HSE12s gives FeIr<sub>2</sub>(001) [C2/m, no. 12] (12.1 Å slab) (remark: not the ground state) an average DOS within approximately ±0.2 eV of the Fermi level of 0.580 states/eV per atom, a near-E<sub>F</sub> spin polarization of -5.35 % and a maximum spin magnetic moment on a single atom of 3.811 Bohr magnetons.
MACE-MPA-0 (machine-learned potential) gives ZrTi<sub>2</sub>VN<sub>4</sub>(11-20) [R-3m, no. 166] (4.5 Å slab) a surface energy γ of 2.32 J m⁻².